| Formula | Space group | Method | Polycrystalline transverse sound velocity [km s⁻¹] | θD from elastic constants [K] |
|---|---|---|---|---|
| RbKCaPbO4 | P2/m | SevenNet-l3i5 (machine-learned potential) | 2.573 | 331.1 |